wurtzite CoO(0001) with 5.7 bridging OH per nm² (a model of cobalt's native oxide) versus methylated amorphous SiO2 (a model of SiOCH), with 2.8 Si-CH3 and 1.4 OH per nm², initial uptake of bis(ethylcyclopentadienyl)ruthenium after the inhibitor acetic acid (100 Pa; a layer with a one-molecule gap in each cell wherever it stays, which leaves SiOCH with none), precursor supplied at 10 Pa by transition-state theory on r²SCAN+rVV10 (no better than guessing on published processes) (remark: this method missed its lab check on sticking probabilities; first steps on ideal surfaces, not a film's selectivity; one patch of a glass that a learned potential made; the slab may have a lower form; this approach missed its lab check on selectivity; uptake on SiOCH may be too high; uptake on oxidised Co may be too low) → log₁₀ of the uptake-rate ratio of oxidized Co to SiOCH at 250 °C -0.9, log₁₀ of the uptake-rate ratio of oxidized Co to SiOCH at 350 °C -0.9